Computed values

MgO(111) (hydroxylated, bridging OH: 13.1 nm⁻²), Mg atom (in C5H5Mg; bonded to 5 C, and to 3 O of the surface) of the adsorbed product of the step O-H* + MgCp2 → O-Mg(C5H5)* + CpH, coverage 1.09 × 10¹⁴ cm⁻² | HSE06 ΔSCF on r²SCAN+rVV10 geometries (remark: its lab check passed, but had no case like this; its calibration, in a metal, may not carry over; the product may have lower forms) | Mg 2p3/2 BE (vs. E$_{vac}$ of the adsorbate-free surface, one-point calibration to experiment) 52.76 eV